DFT (r2SCAN) predicts that Y5Ir2In [I4/mcm, tetragonal] has an electric field gradient Vzz at Ir of -15.0 ×10²¹ V/m², a quadrupole asymmetry parameter for iridium of 0.21, a magnitude of CQ(Ir) of 295 MHz and a highest Ir NQR frequency of 149 MHz.
DFT (r2SCAN) gives Sc2Mg2C [R-3m] a ΔEf of -0.36 eV atom⁻¹.